| Crystal | System | Method | Remark | min. principal dielectric constant (static) | Middle eigenvalue of ε_static | Largest principal static dielectric constant |
|---|---|---|---|---|---|---|
| anatase TiO2 with 1 Sr for Ti and 2 Ta for Ti in 8 formula units | lowest arrangement found, stress-free, space group P1, the ideal anatase cell's axes a ≤ b, single domain at 0 K and fixed strain | DFT-PBEsol | the same calculation in r2SCAN+rVV10 missed its lab check; the cell is polar, so this may be a frozen ferroelectric's response | 23.4 | 35.6 | 65.8 |
| rutile-phase TiO2 doped substitutionally with 1 Y in place of Ti and interstitially with 1 Li per 8 formula units | configuration: lowest energy found, geometry: stress-free, space group: P1, axes: ideal rutile with a ≤ b, single domain, 0 K, fixed strain | DFT (LDA) | the same calculation in r2SCAN+rVV10 missed its lab check; the cell is polar, so this may be a frozen ferroelectric's response; undoped rutile TiO2 comes out much too soft | 24.4 | 70.0 | 77.8 |